Simulation summary

MoPu₃Ba₄O₁₂ (P-1, No. 2); r²SCAN+U; field gradient Vzz (Mo): -9.71 ×10²¹ V/m²; field gradient's asymmetry (Mo): 0.20; quadrupole coupling size (Mo): 5.16 MHz; highest NQR line (Mo): 1.54 MHz
La₂BaO₄ (Fd-3m, No. 227); r2SCAN meta-GGA; distance to the next valence band: 0.00 eV
Ti₃NS₃ (P2₁/m, No. 11); r2SCAN meta-GGA; mean Bader basin volume (Ti): 8.9 Å³; mean Bader basin volume (N): 12.4 Å³; mean Bader basin volume (S): 22.1 Å³
Sr₅Ba₂ (C2/c, No. 15); r2SCAN meta-GGA; states at the Fermi level per eV per atom of its element (Ba 5d): 0.44; states at the Fermi level per eV per atom of its element (Sr 4d): 0.33
C₁₀H₁₄MgN₄O₈ (P-1, No. 2); r²SCAN+rVV10; mean electron mass: 3.90 m_e
Zn₅Hf₃ (Cmcm, No. 63); r2SCAN meta-GGA; resistivity times mean free path along worst axis: 18.6 ×10⁻¹⁶ Ω m²
Zn₃Sr₂As₂O₂ (I4/mmm, No. 139); r2SCAN meta-GGA; electrons per atom (filled shells, Zn 3d): 10; band centre from the valence band top (filled shells, Zn 3d): -7.08 eV; electrons per atom (filled shells, As 4s): 1.8; band centre from the valence band top (filled shells, As 4s): -10.72 eV; electrons per atom (filled shells, As 4p): 4.7; band centre from the valence band top (filled shells, As 4p): -2.57 eV
AcLi₃P₂ (P-3m1, No. 164); r2SCAN meta-GGA; mean electron mass: 0.39 m_e